Simulation summary

F-passivated 2×1 Si(100) surface with each dimer atom capped by a single F, one impact of a neutral 25 eV Ne atom, vertical incidence, aimed 0.1 Å from the highest Si, line passing 0.59 Å from an F at z = +1.5 Å and 0.10 Å from an Si at z = 0 (z up from the top), slab 0 K by r2SCAN molecular dynamics (remark: not checked against measurements; one trajectory, not a mean) -> kinetic energy of the scattered Ne 1.20 eV, scattered Ne energy normalized to its incident energy 4.8 %, Ne reflection angle (from the surface normal) 30 degrees, scattering angle of reflected Ne relative to the incident direction 150 degrees